crystal  symmetry  system  functional  remark  result
In₂AlGaO₆ (indium aluminum gallium oxide)  R3, no. 146  -  SevenNet-l3i5 (machine-learned potential)  -  energy of formation -1.93 eV/atom
MoGaSi  P3212  (0001) surface, 11.0 Å film  DFT-PBE  -  density of states within about 0.2 eV of the Fermi level 0.678 states/eV per atom
Al₈C₃SiGe₂  Cm, no. 8  -  DFT (LDA)  -  volume 15.3 Å³/atom
beta-trigermanium tetranitride(0001) surface  -  7.8 Å thin film  DFT-PBE  -  mean distance to the nearest neighbour 1.825 Å; distance between the film's outermost nuclei 6.945 Å; shortest distance between two atoms 1.757 Å
CrTiHfN3  I4mm  -  DFT-PBEsol  -  energy of formation -1.48 eV/atom
Sb2S3  R-3m  sheet, 2 layers  revPBE  -  electron affinity 4.97 eV
GeSb₂Se₂Te₂  R3m, no. 160  Ge-site Ga, 1/4 substitution  DFT (LDA)  doubtful: it includes the strain energy of another functional's geometry  substitution energy -0.10 eV
ordered Sb₂Se₁.₅Te₁.₅  C2/m, no. 12  2D sheet, layer number N = 1  PBE+D3(BJ)  doubtful  hole mass (harmonic mean over directions) 1.044 m_e